{"formula": "SiO2", "sg": "P3121, No. 152", "case": "alpha-quartz form, pure shear stress on (01-11) along [2-1-10], cell otherwise relaxed", "xc": "r²SCAN", "remark": "the indices depend on the axes' setting, which may be turned 180° about c from the usual one", "change in volume when sheared to 21% strain [%]": -3.4, "change in volume when sheared to 24.5% strain [%]": -4.7, "change in volume when sheared to 28% strain [%]": -6.0, "change in volume when sheared to 29.8% strain [%]": -6.9, "change in volume when sheared to 31.5% strain [%]": -7.8, "change in volume when sheared to 35% strain [%]": -9.2}
{"formula": "(0001) surface of β-Si3N4 bearing 6.0 NH2 and 6.0 NH per square nanometer", "case": "band of the antisymmetric deformation of CH3 bonded to N (4 modes per cell) at the reacting site after the step N-H* + SiMe3(NMe2) → N-SiMe2(NMe2)* + CH4, slab model with a cell area of 1.5 nm²", "xc": "rev-vdW-DF2", "remark": "not checked against measurements; the product may have lower forms", "IR intensity per cell from the dynamic dipole normal to the surface [km/mol]": 15}
{"formula": "Si(100)-(2×1), with one NH2 and one H on each dimer, and every NH2 on the same side of the row", "case": "etch step (*Si)2(*SiH)Si(NH2) + HF(g) + H2O(g) → (*Si)(*SiH)SiF(NH2) + *SiH + H2O(g) (HF breaking the Si-Si back bond, with H2O as the proton's relay), 1.18 nm² cell", "xc": "HSE06-D3(BJ)//r2SCAN+rVV10", "remark": "not checked against measurements", "total adsorption energy of the two co-adsorbed reactants (negative for exothermic adsorption) [eV]": -1.24, "net energy change from isolated reactants to isolated products [eV]": -0.55, "ΔEr for the most favorable site identified (isolated reactants → isolated products) [eV]": -0.70, "reaction energy from separated reactants to adsorbed products [eV]": -0.89}
{"formula": "an isolated pair of neutral P and Pd atoms", "case": "lowest electronic state found, positive if the Pd end is positive", "xc": "scalar-relativistic r2SCAN", "permanent dipole moment (PDM) at R = 0.6 Å [D]": 2.20, "permanent dipole moment (PDM) at R = 0.7 Å [D]": 2.95, "permanent dipole moment (PDM) at R = 0.8 Å [D]": 4.30, "permanent dipole moment (PDM) at R = 0.9 Å [D]": -0.41, "permanent dipole moment (PDM) at R = 1 Å [D]": -0.24, "permanent dipole moment (PDM) at R = 1.1 Å [D]": 0.17}
{"formula": "H3PO4-induced scission of the Si–O linkage of SiF3-OH in the aqueous phase", "case": "plus 3 explicit H2O, etchant conc. 1 M, proceeding associatively", "xc": "ωB97M-V/C-PCM//B3LYP-D4", "remark": "this method missed its lab check", "relative Gibbs energy of the pre-reactive complex (25 °C, separated reactants as zero) [kJ mol⁻¹]": 12.3, "relative free energy ΔG of the adduct IM1 at 25 °C (separated reactants taken as zero) [kJ mol⁻¹]": 16.9, "Gibbs energy of the Si–O bond-forming transition state (TS2) at 25 °C measured from the reactants at infinite separation [kJ mol⁻¹]": 35.6, "second-intermediate free energy referenced to the free reactants (adduct, 25 °C) [kJ mol⁻¹]": 17.7, "Gibbs free energy of the third intermediate (adduct) relative to the separated reactants at 25 °C [kJ mol⁻¹]": 15.6, "ΔG_TS4 relative to the sum of the isolated reactants (Si-O scission, T = 25 °C) [kJ mol⁻¹]": 41.9}
{"formula": "neutral Be atom interacting with a neutral Pt atom in vacuum", "case": "head-on approach along the lowest potential curve found, at the stated c.m. energy", "xc": "scalar-relativistic PBE0", "remark": "not checked against measurements; lacks spin-orbit coupling, which matters here", "minimum interatomic separation R_min in a collision at 1 eV [angstrom]": 1.414, "minimum interatomic separation R_min in a collision at 3 eV [angstrom]": 1.351, "minimum interatomic separation R_min in a collision at 10 eV [angstrom]": 1.214, "minimum interatomic separation R_min in a collision at 30 eV [angstrom]": 1.032, "minimum interatomic separation R_min in a collision at 100 eV [angstrom]": 0.799}
{"formula": "cleavage of the Si–N bond of the silicon nitride cluster model Si(NHSiH3)2F-NHSiH3 by HCl in aqueous solution", "case": "3 additional explicit water molecules, 1 M preassociated etchant, associative pathway", "xc": "LC-ωPBE-D3(BJ)/SMD//B3LYP-D4", "remark": "this method missed its lab check; ωB97M-V's Si-N barriers are far below those from measured etch rates", "activation free energy at 25 °C (largest rise from the reactants or any earlier minimum, on or off the pathway) [kJ mol⁻¹]": 93.5, "log10 of the Eyring rate constant per bond (s⁻¹) at 25 °C and 1 M preassociated etchant": -3.6}
{"formula": "aqueous reaction between the F⁻ anion and Si(OH)3-CH2SiH3 (a cluster analogue of SiC or SiCO) that breaks the Si–C linkage", "case": "plus 4 explicit H2O, etchant conc. 1 M, proceeding associatively", "xc": "LC-ωPBE-D3(BJ)/SMD//B3LYP-D4", "remark": "this method missed its lab check", "relative Gibbs energy of the pre-reactive complex (25 °C, separated reactants as zero) [kJ mol⁻¹]": 19.3, "G_rel of the 1st TS (forming Si–F bond, 25 °C, zero at separated reactants) [kJ mol⁻¹]": 56.9, "Gibbs free energy change for forming the intermediate adduct from the separated reactants at 25 °C [kJ mol⁻¹]": 43.1, "Gibbs free energy of TS2 (Si–C bond cleavage with H transfer) relative to the separated reactants at 25 °C [kJ mol⁻¹]": 155.4, "relative free energy of the product complex (PC) at 25 °C, with the sum of the isolated reactants set to zero [kJ mol⁻¹]": -53.7}
{"formula": "the reaction MoF6* + Si* → MoF5* + SiF* on Si-terminated hexagonal MoSi2(10-11)", "xc": "harmonic transition-state theory on rev-vdW-DF2", "remark": "this method missed its lab check on barriers; the surface itself rearranges; a lower path, on which other bonds change too, may exist; only an estimate, as no saddle converged; further bonds break past the saddle", "log10 of the forward rate constant in s⁻¹ at 200 °C, per site at unit coverages": -0.1, "log10 of the forward rate constant in s⁻¹ at 300 °C, per site at unit coverages": 2.2, "log10 of the forward rate constant in s⁻¹ at 400 °C, per site at unit coverages": 3.8, "log10 kb (s⁻¹ per site, unit coverages) at 300 °C": -5.3}
{"formula": "wurtzite ZnO", "case": "Fe_Zn defect, q = +1, 5 unpaired spins", "xc": "GGA-PBEsol", "radial distance R of the 4 nearest O atoms from Fe [angstrom]": 1.90, "Fe–O bond-stretching force constant (4 nearest O neighbours) [eV/Å²]": 9.3}
{"formula": "wurtzite GaN with Sc on 33.3% of the cation sites, with the dopants filling adjacent basal planes in turn", "case": "stress-free, Ga32Sc16N48 cell, uniform polarization reversal through the layered hexagonal structure", "xc": "DFT-LDA", "remark": "not checked against measurements", "energy barrier for polarization reversal [meV per formula unit]": 210.8, "energy difference between the reversed and initial states at fixed dopant positions [meV per formula unit]": -2.3}
{"formula": "B-substituted wurtzite Al0.75Sc0.25N (2.08% cation-site substitution)", "case": "single-domain, fully relaxed Al35Sc12BN48 supercell, one special quasi-random structure", "xc": "r²SCAN", "remark": "not checked against measurements", "piezoelectric stress coefficient e33 [C m⁻²]": 2.19, "piezoelectric stress coefficient e31 [C m⁻²]": -0.68, "piezoelectric stress coefficient e15 [C m⁻²]": -0.21, "piezoelectric modulus e31,f of a laterally clamped film [C m⁻²]": -1.80}